Calculated properties

Ti on Hf's site in a stack of amorphous HfO2 and amorphous SiO2 between TiN(001) electrodes with 1.7 more O per nm², 11.4 Å from the electrode's outer plane at interface 1 (with the amorphous HfO2) and 0.8 Å from the boundary between the oxides, in the amorphous HfO2, at a site bonded to 6 O, 8.6×10¹³ per cm²
functional: r²SCAN
remark: one site in one model; includes a wider rearrangement of the stack; not checked against measurements
formation energy at the electrode's Fermi level against hcp Ti and hcp Hf: 0.51 eV

substitutional H on the O site in the Mo(110)/m-HfO₂(010)/Mo(110) metal–insulator–metal stack, 9.7 angstrom from the electrode's outer atomic plane at interface no. 1, inside monoclinic HfO₂, bonding partners 3 Hf, 9.4×10¹³ per square centimetre
functional: HSE06
remark: one site in one model; not checked against measurements
E_f at the electrode's EF (H₂ and O₂ molecule references): 5.20 eV

La at Hf's lattice site in an m-HfO₂(010) stack between TiN(001) electrodes, excess O 3.7 nm⁻², 8.4 angstrom from the electrode's outer atomic plane at interface no. 1, inside monoclinic HfO₂, bonding partners 7 O, 9.4×10¹³ per square centimetre
functional: HSE06
remark: one site in one model; a hybrid's energy for a metal is a doubtful reference; not checked against measurements
defect formation energy at the Fermi energy of the electrode relative to double-hcp lanthanum and hcp hafnium: 1.38 eV